First-principles data

Calculations on the neutral Ge vacancy in CuInGeS4 [No. 82] (under germanium-rich conditions) with r²SCAN yield a ΔM_net of 0.0 μ_B. With HSE06, we obtain for a Si-on-In substitution complexed with a Mg-on-In substitution in bixbyite diindium trioxide [No. 206] a net spin moment at charge +1 of 1 μ_B and a net spin moment at charge 0 of 0 μ_B. With r²SCAN, we obtain for a La2NiPd3Ga2(10-11) slab [No. 156] (Ga termination above La and, on the other side, La termination above Pd and Pd) a surface energy γ̄ (mean of top and bottom surfaces) of 1.26 J/m2 and a mean direction-averaged surface stress (tensile positive) of 1.1 N/m. Calculations on Se on Zn's site in Zn2TeSe [I-42d] (in the growth that favours it most) with r²SCAN+rVV10 with HSE06 band edges yield a defect formation energy at the valence band maximum (q = +2) of 1.98 eV, a defect formation energy at the valence band maximum (q = +1) of 2.08 eV, a defect formation energy at the valence band maximum (q = 0) of 2.38 eV, a defect formation energy at the valence band maximum (q = -1) of 3.85 eV and a defect formation energy at the valence band maximum (q = -2) of 5.36 eV. Calculations on a Eu-on-Ca substitution in Ca2LaNbO6 [No. 146] (crystallographic site 3a located at 0, 0, 0) with r²SCAN with HSE06 band edges yield a transition level ε(+/2+) measured from the VBM of 0.67 eV, a transition level ε(+/2+) measured down from the CBM of 4.66 eV, a transition level ε(0/+) measured from the VBM of 3.16 eV and a transition level ε(0/+) measured down from the CBM of 2.17 eV. With r²SCAN with HSE06 band edges, we obtain for a Mg-on-Y substitution in Y3Cu3Sb4 [No. 220] a transition level ε(-/0) measured from the VBM of 0.01 eV and a transition level ε(-/0) measured down from the CBM of 0.61 eV. Calculations on a C-on-Si substitution complexed with a C-on-Si substitution in β-trisilicon tetranitride [No. 176] with r²SCAN yield an E_bind for C_Si^{×} + C_Si^{•} ⇌ (C_Si-C_Si)^{•} (> 0 is attractive) of 0.72 eV, an E_bind for C_Si^{×} + C_Si^{×} ⇌ (C_Si-C_Si)^{×} (> 0 is attractive) of 0.04 eV and an E_bind for C_Si′′ + C_Si^{×} ⇌ (C_Si-C_Si)′′ (> 0 is attractive) of 1.99 eV. With r²SCAN with HSE06 band edges, we obtain for the La vacancy in La4SiO8 [No. 62] (growth environment most conducive to this defect, lattice site 4c (0.22, 0.25, 0.03)) a defect formation energy at the valence band maximum (q = +1) of 3.55 eV, a defect formation energy at the valence band maximum (q = 0) of 4.57 eV, a defect formation energy at the valence band maximum (q = -2) of 7.49 eV and a defect formation energy at the valence band maximum (q = -3) of 9.05 eV. Calculations on Cl on O's site next to N on O's site in beta-Ga2O3 [C2/m] with r²SCAN yield a lowest energy found at a separation of 4.01 Å relative to the nearest-neighbor pair (charge state 0) of 0.23 eV and a lowest energy found at a separation of 4.41 Å relative to the nearest-neighbor pair (charge state 0) of 0.40 eV. With HSE06, we obtain for a Sr-on-Ag substitution in argyrodite-type Ag7TaS6 [No. 7] (crystallographic site 2a located at 0.83, 0.34, 0.57) a transition level ε(0/+) measured from the VBM of 1.67 eV and a transition level ε(0/+) measured down from the CBM of 0.02 eV. With r²SCAN with HSE06 band edges, we obtain for Sc on Y's site in YSc3O6 [P21/m] (in the growth that favours it most) (remark: further charges may be stable) a defect formation energy at the valence band maximum (q = 0) of 0.60 eV. With HSE06, we obtain for the (0001) surface of hexagonal GaTe [P63/mmc] (ending in Te over Ga, from the bulk band edges) a CBM depth below vacuum of 3.96 eV.